DFT results

- m-zirconium oxide, Ga(Zr)–La(Zr) center, charge -1, spin 1/2, about C1 symmetry, nucleus: Zr with 7 O at 2.02 to 2.34 Å, 2.14 Å from the atom with the most spin: HSE06 (remark: this charge is never the stable one) ⁹¹Zr quadrupole coupling constant CQ -28.2 MHz, electric field gradient asymmetry parameter 0.25, ∫(ρ↑ − ρ↓) dV over the atom's Voronoi cell -0.002 electrons, integrated s spin density inside the atomic PAW sphere -0.001 electrons, d-orbital spin population in the atom's PAW sphere -0.002 electrons